DFT results

Ti$_4$CoAl$_3$(010) slab in Cm, #8, t$_{film}$ = 4.5 Å by PBEsol+DMFT => largest lasting moment of a d shell in the paramagnet 1.178 μB, largest instantaneous moment of a d shell 1.957 μB, mass enhancement of the quasiparticles 1.772
full-Heusler Co$_2$MnGa, platinum dopant on a cobalt site, 1/16 substitution by PBEsol+DMFT => largest lasting moment of a d shell in the paramagnet 3.319 μB, largest instantaneous moment of a d shell 3.523 μB
Cs$_2$NbSBr$_5$ in I4mm, #107, neutral bromine on the sulfur site, 36-atom host supercell by PBEsol+DMFT => largest lasting moment of a d shell in the paramagnet 0.989 μB, largest instantaneous moment of a d shell 1.694 μB
ScRh2Si in I4/mmm by PBEsol+DMFT => largest lasting moment of a d shell in the paramagnet 0.036 μB, largest instantaneous moment of a d shell 1.183 μB, mass enhancement of the quasiparticles 1.063
IrCoNiAl$_3$(010) slab in Amm2, #38, t$_{film}$ = 4.1 Å by PBEsol+DMFT => largest lasting moment of a d shell in the paramagnet 0.760 μB, largest instantaneous moment of a d shell 1.526 μB, mass enhancement of the quasiparticles 1.783
MgNi4O8 in R-3m, P substituting for O (3-fold site), 1 in 16 by PBEsol+DMFT (remark: not the ground state) => largest lasting moment of a d shell in the paramagnet 1.828 μB, largest instantaneous moment of a d shell 1.879 μB
Rb$_2$VCl$_4$Br$_2$(101) slab in I4/mmm, #139, t$_{film}$ = 11.5 Å by PBEsol+DMFT => largest lasting moment of a d shell in the paramagnet 1.095 μB, largest instantaneous moment of a d shell 1.694 μB
V$_4$PdS$_8$ in I$\bar{4}$m2, #119, neutral sulfur vacancy (3-fold site), 26-atom host supercell by PBEsol+DMFT => largest lasting moment of a d shell in the paramagnet 0.743 μB, largest instantaneous moment of a d shell 1.938 μB